First-principles data

Task: estimate the r2SCAN + Boltzmann transport result for NbPd2 (space group Immm, no. 71) (remark: this method missed its lab check).
Answer: electron-phonon resistivity at 673 K along [100] 23.4 μΩ-cm, electron-phonon resistivity at 673 K along [010] 25.1 μΩ-cm, ρc(673 K), phonon-limited 48.9 μΩ-cm and phonon-limited electrical resistivity at 673 K, averaged over directions 29.1 μΩ-cm

Q: What does RPBE + Boltzmann transport give for BePd2 (space group I4/mmm, no. 139) (remark: the same calculation in r2SCAN missed its lab check)?
A: The electron-phonon resistivity at 673 K along [100] is 8.02 μΩ-cm, the ρc(673 K), phonon-limited is 13.1 μΩ-cm and the phonon-limited electrical resistivity at 673 K, averaged over directions is 9.22 μΩ-cm.

Q: What does RPBE + Boltzmann transport give for Nb2B3 (space group Cmcm) (remark: the same calculation in r2SCAN missed its lab check)?
A: The electron-phonon resistivity at 673 K along [100] is 33.9 μΩ-cm, the electron-phonon resistivity at 673 K along [010] is 46.3 μΩ-cm, the ρc(673 K), phonon-limited is 25.1 μΩ-cm and the phonon-limited electrical resistivity at 673 K, averaged over directions is 33.0 μΩ-cm.